Simulation summary

Formula  Space group  Theory  Magnetic moment [Bohr magnetons per atom]
Co3S4  P-3m1, trigonal  DFT (r2SCAN)  0.0